{"formula": "diamond cubic Si", "sg": "Fd-3m, No. 227", "case": "Pt substitutional, charge +1, spin 1/2, about C3v symmetry, nucleus: Si with 3 Si at 2.35 to 2.38 Å and 1 Pt at 2.36 Å, 3.93 Å from the atom with the most spin, mean of 3 alike", "xc": "DD-PBE0 on HSE06 geometries", "remark": "rough, as it's sensitive to the k-mesh; the isotropic part lacks core polarization", "²⁹Si Fermi contact term [MHz]": -4.64, "²⁹Si anisotropic HFCC A_aniso (A∥ = A_iso + 2A_aniso) [MHz]": -3.93}